DFT results

ZnCdTe2 in I-42d by DFT (PBEsol) => volume 31.0 Å^3/atom